Computed values

hexagonal TiMo3C4 (P-6m2, hexagonal) / MACE-MPA-0 (machine-learned potential) / energy of formation: -0.1 eV per atom
monoclinic Co3Ni2Si10 (C2/m, monoclinic) / r²SCAN+rVV10 (remark: doubtful: it includes the strain energy of another functional's geometry) / energy of formation: -0.4 eV per atom
tetragonal KAlTe2 (I4/mcm, tetragonal) / DFT-PBE / energy of formation: -0.8 eV per atom
Cd2MgZnSe4 (Pm) / DFT (r2SCAN) (remark: doubtful: it includes the strain energy of another functional's geometry) / energy of formation: -0.9 eV per atom